the reactant complex of the gas-phase protolysis MoF5 + CH3OH → Mo(CH3O)F4 + HF, doublet by ωB97X-D3(BJ) => r(Mo–F) of the scissile bond 1.88 Å, Mayer bond order of the Mo–F bond broken in the reaction 0.86, r(H–O) of the scissile bond 0.97 Å, Mayer bond order of the H–O bond broken in the reaction 0.93, r_Mo–O (bond formed during the reaction) 2.19 Å, Mayer bond order (MBO) of the Mo–O bond created during the reaction 0.38
w-Al₀.₇₅Sc₀.₂₅N with 6.25% O on the anion sublattice and 2.08% compensating vacancies on the cation sublattice, ε = +3% (biaxial), (0001) film, Al₃₅Sc₁₂N₄₅O₃ SQS supercell, collective wurtzite-to-wurtzite inversion via the layered-hexagonal geometry by r²SCAN+rVV10 (remark: this method missed its lab check; real films switch at far lower fields) => Ec (intrinsic, max. path slope, forward) 14.6 MV/cm, intrinsic coercive field from the maximum slope of the switching path, backward 13.0 MV/cm
HfOF₂ in the amorphous phase, reaction Hf* + F* + H2(g) → HfH* + HF(g) at a top Hf atom (originally bonded to 6 F), lateral cell area of 1.39 nm² by r²SCAN+rVV10 (remark: not checked against measurements; one site of one small amorphous model) => ligand uptake energy (negative = exothermic) 2.27 eV
ordered In₀.₅Ga₀.₅As, As recoil, CuAu-ordered zinc blende, struck atom bonded to 2 Ga and 2 In, 144-atom supercell at 0 K, kick along [1 -0.03 0.14], 47° off the nearest bond, aimed 1.8 Å wide of the Ga atom 4.5 Å ahead, single trajectory following a 11.9 eV recoil by r²SCAN molecular dynamics => distance between the recoiling atom and its original site 7.1 fs into the recoil 0.39 Å, distance between the recoiling atom and its original site 9.2 fs into the recoil 0.50 Å, distance between the recoiling atom and its original site 13.54 fs into the recoil 0.72 Å, distance between the recoiling atom and its original site 18.17 fs into the recoil 0.94 Å, distance between the recoiling atom and its original site 28.57 fs into the recoil 1.38 Å, distance between the recoiling atom and its original site 40.49 fs into the recoil 1.82 Å